## hexagonal lanthanum(III) oxide, Bi dopant on a La site (Bi_La), charge +1, spin 1/2, about C3v symmetry, nucleus: La with 7 O at 2.38 to 2.75 Å, 5.32 Å from the atom with the most spin, mean of 3 alike
HSE06 results
remark: this charge is never the stable one; the isotropic part lacks core polarization
A_iso(¹³⁹La): 8.05 MHz
b(¹³⁹La) (A∥ = a_iso + 2b): 3.29 MHz

## ordered Hf0.5Zr0.5O2 [No. 7], La dopant on a Hf site adjacent to a W dopant on a Hf site (La_Hf–W_Hf), polar orthorhombic phase, Hf and Zr in alternate (001) planes, charge -2, spin 3/2, about C1 symmetry, nucleus: La with 8 O at 2.23 to 3.00 Å, part of the defect, 3.44 Å from the atom with the most spin
DD-PBE0 on HSE06 geometries results
remark: hardly checked against measurements for such a metal; the isotropic part lacks core polarization
A_iso(¹³⁹La): -0.88 MHz
b(¹³⁹La) (A∥ = a_iso + 2b): -0.18 MHz